DFT results

- aminated m-HfO2(001) (3.8 μ-NH2 nm⁻², 3.8 μ-OH nm⁻²), F atom (bonded to Si; one of 2 alike) of intact adsorbed SiF4, adsorbed at an areal density of 0.95/nm²: r²SCAN ΔSCF on r²SCAN+rVV10 geometries (remark: its lab check passed, but had no case like this; the surface is metastable, as it has a lower form) binding energy E_b of the fluorine 1s level with respect to the vacuum level of the surface without adsorbates (calibrated to one measured line) 689.96 eV
- pristine (0001) facet of β-phase Si3N4, F atom (bonded to C; one of 3 alike) of intact adsorbed CF4, adsorbed at an areal density of 0.67/nm²: r²SCAN ΔSCF on r²SCAN+rVV10 geometries (remark: its lab check passed, but had no case like this; the surface is metastable, as it has a lower form; at best metastable, as a reacted form is lower; less sure, as electrons probably drifted into a level that the hole pulls down) binding energy E_b of the fluorine 1s level with respect to the vacuum level of the surface without adsorbates (calibrated to one measured line) 695.81 eV